Calculated properties

Within LDA, perovskite SrTiO3 with 2 Gd for Sr and 1 Sr vacancy in 8 formula units (lowest arrangement found, stress-free, space group Pmm2, pseudocubic axes a ≤ b ≤ c, single domain at 0 K and fixed strain) (remark: the same calculation in r2SCAN+rVV10 missed its lab check; the cell is polar, so this may be a frozen ferroelectric's response; omits the quantum motion that keeps real SrTiO3 non-polar) is found to have an effective dielectric constant along the b axis over a ±1 MV/cm field range of 81.1, a P_ind along b at 1 MV/cm of 7.09 μC/cm2 and a stored energy density at 1 MV/cm along the b axis of 3.48 J/cm³.